hybrid DFT (HSE06) run on h-BN (P63/mmc, no. 194), (V_B + H_i) complex, at the measured lattice, charge 0, spin 1, about C2v symmetry, nucleus: B with 3 N at 1.40 to 1.45 Å, 1.4 Å from the atom with the most spin, mean of 2 alike, the lower in isotropic coupling's size of 2 such finished: ¹¹B nuclear quadrupole coupling eQV_zz/h = 3.48 MHz, EFG asymmetry parameter η = 0.23, integrated spin magnetization in the atom's Voronoi volume = 0.004 electrons, s-projected spin magnetization within the atom's PAW sphere = -0.002 electrons, Np↑ − Np↓ in the atom's PAW sphere = -0.003 electrons